DFT results

r2SCAN+rVV10 run on Cs3Pb2CdCl9 (P-3m1) finished: formation energy = -1.83 eV/atom
DFT (r2SCAN) run on Ca2Cu3ZnP4 (P-4m2) finished: electrons per atom (filled shells, Cu 3d) = 9.7, band centre from the Fermi level (filled shells, Cu 3d) = -3.72 eV, electrons per atom (filled shells, Zn 3d) = 10, band centre from the Fermi level (filled shells, Zn 3d) = -8.17 eV, electrons per atom (filled shells, P 3p) = 4.3, band centre from the Fermi level (filled shells, P 3p) = -4.03 eV
DFT (r2SCAN) run on cadmium chromium sulfide thiospinel finished: mean Bader basin volume (Cd) = 19.9 Å³, mean Bader basin volume (Cr) = 9.9 Å³, mean Bader basin volume (S) = 24.1 Å³
DFT (r2SCAN) run on copper selenate (P1̄) finished: electron mass (at 7° from a) = 12 m_e, electron mass (at 12° from c) = 31 m_e